Crystal	Case	Theory	Remark	Result
alpha-Al2O3	Hf-Mg pair (Hf_Al–Mg_Al), charge -1, spin 1/2, about C3 symmetry, nucleus: Mg with 6 O at 1.96 to 2.13 Å, part of the defect, 2.78 Å from the atom with the most spin	HSE06	-	quadrupole coupling eQVzz/h of ²⁵Mg 4.14 MHz; field-gradient asymmetry η 0.00; net spin on the atom (in its Voronoi cell) 0.014 electrons; net p spin on the atom (in its PAW sphere) 0.001 electrons; net d spin on the atom (in its PAW sphere) 0.002 electrons
4H-SiC	Mg-C pair (Mg_Si–C_i), 4H polytype, charge -1, spin 1/2, on the quasi-cubic site of Si, about Cs symmetry, nucleus: Mg with 5 C at 2.05 to 2.22 Å, part of the defect, 2.22 Å from the atom with the most spin	DD-PBE0 on HSE06 geometries	-	quadrupole coupling eQVzz/h of ²⁵Mg 16.8 MHz; net spin on the atom (in its Voronoi cell) 0.001 electrons
monoclinic HfO2	Mg-Ti pair (Mg_Hf–Ti_Hf), charge -1, spin 1/2, about C1 symmetry, nucleus: Mg with 6 O at 2.09 to 2.28 Å, part of the defect, 2.16 Å from the atom with the most spin	r2SCAN on HSE06 geometries	this charge is never the stable one	quadrupole coupling eQVzz/h of ²⁵Mg -5.78 MHz; net spin on the atom (in its Voronoi cell) -0.004 electrons
MgO	Al-N pair (Al_Mg–N_O), charge +1, spin 1/2, about C2v symmetry, nucleus: Mg with 5 O at 2.05 to 2.13 Å and 1 N at 2.16 Å, 2.16 Å from the atom with the most spin, mean of 4 alike	PBEsol on HSE06 geometries	-	quadrupole coupling eQVzz/h of ²⁵Mg 1.76 MHz; net spin on the atom (in its Voronoi cell) 0.013 electrons